With r2SCAN+rVV10, we obtain for a CuInP2Se6 monolayer isostructural with monolayer CuInP2S6 (at +4% biaxial strain, uniform polarization reversal at fixed lattice, starting with the dipole pointing up, s is the path length over all atoms) (remark: not checked against measurements) an electrostatic potential step at s = 0.39 Å (vacuum above minus below) of 0.35 V, an electrostatic potential step at s = 0.76 Å (vacuum above minus below) of 0.28 V, an electrostatic potential step at s = 1.28 Å (vacuum above minus below) of 0.15 V, an electrostatic potential step at s = 1.63 Å (vacuum above minus below) of 0.11 V, an electrostatic potential step at s = 2.07 Å (vacuum above minus below) of 0.07 V and an electrostatic potential step at s = 2.48 Å (vacuum above minus below) of 0.00 V.